r2SCAN+rVV10 shifted to the HSE06 gap run on triclinic C16H15AgClN3 (P-1) finished: refractive index at long wavelengths = 1.83, electronic permittivity = 3.35, refractive index at 589 nm = 1.89, birefringence at long wavelengths = 0.375, birefringence at 589 nm = 0.438, Abbe number = 17